Simulation summary

We ran PET-OMat-S+D3(BJ) (machine-learned potential) on Hf₂ZrS₆ in C2/m, monoclinic and found that its lowest optical phonon at the zone centre (negative if imaginary) is 59.88 cm⁻¹.

When RbKGeF6 in P3m1 is calculated with DFT (PBE) (remark: doubtful), the lowest optical phonon at the zone centre (negative if imaginary) is 33.69 cm⁻¹.

When NiCuAl₃ in P3m1, trigonal is calculated with DFT (PBEsol), the lowest optical phonon at the zone centre (negative if imaginary) is 165.8 cm⁻¹.

We ran MACE-MPA-0+D3(BJ) (machine-learned potential) on Cu₂InAlO₄ in C2/m, monoclinic and found that its lowest optical phonon at the zone centre (negative if imaginary) is 82.02 cm⁻¹.

We ran MACE-MPA-0 (machine-learned potential) on HfTiC in Cmmm, orthorhombic and found that its lowest optical phonon at the zone centre (negative if imaginary) is 55.32 cm⁻¹.

When ordered Zr₀.₂Ti₀.₈N in I4/m, tetragonal is calculated with DFT (r2SCAN), the lowest optical phonon at the zone centre (negative if imaginary) is 165.5 cm⁻¹.

When NaScHgCd in P4mm, tetragonal is calculated with DFT (PBEsol), the lowest optical phonon at the zone centre (negative if imaginary) is 72.63 cm⁻¹.

When HfSnS₂Se₂ in Pm, monoclinic is calculated with MACE-MPA-0+D3(BJ) (machine-learned potential), the lowest optical phonon at the zone centre (negative if imaginary) is 55.39 cm⁻¹.

When GeSb₂SeTe₃ in R3m, rhombohedral is calculated with rVV10, the lowest optical phonon at the zone centre (negative if imaginary) is 37.20 cm⁻¹.

When SnSi₂Ge₃ in Imm2, orthorhombic is calculated with DFT (PBEsol), the lowest optical phonon at the zone centre (negative if imaginary) is 61.48 cm⁻¹.

We ran SevenNet-0 (machine-learned potential) on Co₂Pt₃Ni in C2/m, monoclinic and found that its lowest optical phonon at the zone centre (negative if imaginary) is 53.31 cm⁻¹.

We ran PBE+D3(BJ) on Sb2STe2 in R3m and found that its lowest optical phonon at the zone centre (negative if imaginary) is 52.01 cm⁻¹.

We ran PET-MAD-S 1.6 (machine-learned potential) on Cd2Zn3Se4Te in Imm2 and found that its lowest optical phonon at the zone centre (negative if imaginary) is 33.38 cm⁻¹.

When ordered W₀.₂₅Mo₀.₇₅ in C2/m, monoclinic is calculated with EAM (force field), the lowest optical phonon at the zone centre (negative if imaginary) is 127.7 cm⁻¹.

We ran DFT (PBE) on Sn₂Si₃C₄Ge in P3m1, trigonal and found that its lowest optical phonon at the zone centre (negative if imaginary) is 69.00 cm⁻¹.

When FeCo₂Ni₃ in P4mm, tetragonal is calculated with MACE-MPA-0 (machine-learned potential), the lowest optical phonon at the zone centre (negative if imaginary) is 101.4 cm⁻¹.

We ran MACE-MPA-0 (machine-learned potential) on GeSn2N4 in P21/m and found that its lowest optical phonon at the zone centre (negative if imaginary) is 59.70 cm⁻¹.

We ran MACE-MPA-0 (machine-learned potential) on TiTaGeSi₃ in C2, monoclinic and found that its lowest optical phonon at the zone centre (negative if imaginary) is 128.4 cm⁻¹.

When BaZrO₂ in R3m, rhombohedral is calculated with MACE-MPA-0 (machine-learned potential), the lowest optical phonon at the zone centre (negative if imaginary) is 65.65 cm⁻¹.

We ran EAM (force field) on Pd₂Au₃Ag in C2/m, monoclinic and found that its lowest optical phonon at the zone centre (negative if imaginary) is 67.03 cm⁻¹.

When Sc₂VN₃ in P-3m1, trigonal is calculated with r2SCAN+D3(BJ), the lowest optical phonon at the zone centre (negative if imaginary) is 175.0 cm⁻¹.

When AgInGe₂O₆ in R-3, rhombohedral is calculated with DFT (PBEsol), the lowest optical phonon at the zone centre (negative if imaginary) is 22.49 cm⁻¹.

When FeCo2Ni in I-4m2 is calculated with PET-OMat-S (machine-learned potential), the lowest optical phonon at the zone centre (negative if imaginary) is 188.4 cm⁻¹.

When ordered W₀.₅Mo₀.₅Te₂ in Pmma, orthorhombic is calculated with DFT-LDA, the lowest optical phonon at the zone centre (negative if imaginary) is 28.83 cm⁻¹.

We ran PET-OMat-S+D3(BJ) (machine-learned potential) on SnPtS₂Se₂ in Pm, monoclinic and found that its lowest optical phonon at the zone centre (negative if imaginary) is 92.66 cm⁻¹.

We ran DFT (PBE) on ordered Sc₂In₀.₅Ga₀.₅ in P-6m2, hexagonal and found that its lowest optical phonon at the zone centre (negative if imaginary) is 78.88 cm⁻¹.

When In₃Al₂NAs₄ in R3m, rhombohedral is calculated with PET-OMAD-S (machine-learned potential), the lowest optical phonon at the zone centre (negative if imaginary) is 30.42 cm⁻¹.

When Co₂AgCu in Cm, monoclinic is calculated with SevenNet-0 (machine-learned potential) (remark: doubtful: it relaxed to a cell whose proportions differ from the given one's by over 8%), the lowest optical phonon at the zone centre (negative if imaginary) is 83.63 cm⁻¹.

When Lu₂PBi in R-3m, rhombohedral is calculated with MACE-MPA-0 (machine-learned potential), the lowest optical phonon at the zone centre (negative if imaginary) is 87.95 cm⁻¹.

When Ba₂TiNbS₆ in P-3m1, trigonal is calculated with MACE-MPA-0 (machine-learned potential), the lowest optical phonon at the zone centre (negative if imaginary) is -44.24 cm⁻¹.

When Ga2Te2ClI in P2/m is calculated with PET-MAD-S 1.6+D3(BJ) (machine-learned potential), the lowest optical phonon at the zone centre (negative if imaginary) is 12.83 cm⁻¹.

We ran PET-OMAD-S (machine-learned potential) on SnSi₃CGe₃ in Cm, monoclinic and found that its lowest optical phonon at the zone centre (negative if imaginary) is 81.75 cm⁻¹.